{"formula": "HfO4Si(110) surface", "sg": "I41/amd, No. 141", "case": "4.7 Å film", "xc": "PBEsol", "mean distance to the nearest neighbour [Å]": 1.727, "distance between the film's outermost nuclei [Å]": 4.225, "shortest distance between two atoms [Å]": 1.640}
{"formula": "Mg3ZnCd2O6", "sg": "Pm", "xc": "r2SCAN", "volume [Å³/atom]": 13.2}
{"formula": "Co2Si2Zr", "sg": "I4/mmm, No. 139", "xc": "PBEsol", "density of states within about 0.2 eV of the Fermi level [states/eV per atom]": 0.510}
{"formula": "C6Nb3Ta2Ti", "sg": "Pm, No. 6", "case": "Cl substitutional on C (next to 1 Nb, 4 Ta and 1 Ti), 16.7% Cl", "xc": "LDA", "density of states within about 0.4 eV of the Fermi level [states/eV per atom]": 0.435}